First-principles data

- initially adsorbate-free Al(100) slab with O added at an areal density of 6.3 nm⁻², recoil ejection of O from the surface, momentum imparted along the outward normal to the topmost atom, O, held to the surface by 3 O-Al bonds, 1.27 nm² surface cell at 0 K: r2SCAN molecular dynamics (remark: not checked against measurements) estimated asymptotic outward kinetic energy of O for an initial recoil energy of 11.14 eV 0.91 eV, estimated asymptotic outward kinetic energy of O for an initial recoil energy of 12.58 eV 2.73 eV
- amorphous Al2O3 with no surface termination, recoil ejection of O from the surface, O bonded to 3 Al atoms of the slab and 0.71 Å lower than the highest atom, initial velocity along the outward normal, 1.11 nm² supercell, T = 0 K: r2SCAN molecular dynamics (remark: not checked against measurements; a learned potential made the glass) estimated asymptotic outward kinetic energy of O for an initial recoil energy of 12.44 eV 1.06 eV, estimated asymptotic outward kinetic energy of O for an initial recoil energy of 13.19 eV 2.17 eV